First-principles data

PBEsol predicts that Li4PCl (#166) ((0001) biaxial strain, ε = -3%) has a lattice strain Δd/d0 of the (0001) planes of 1.187 %.